Simulation summary

compound; case; method; remark; initial-state ΔBE(In 1s) vs. the In mean in the defect-free film [eV]; In 1s binding energy shift without final-state effects, relative to the same atom in the absence of the defect [eV]
amorphous InGaZnO4 of low density (4.75 g/cm³); "In atom (bonded to 5 O; 3.85 Å from the defect) at interstitial H (charge -1; as H on metal; nearest metals Ga at 1.7 Å, Zn at 1.7 Å, Zn at 3.4 Å, In at 3.6 Å and Zn at 3.6 Å)"; r²SCAN; "not checked against measurements; a learned potential made the glass; usually not the lowest form at this charge; without the cell's charged background, about 0.2 eV higher per unit of positive charge; with the core hole its sign may differ"; -0.57; -0.18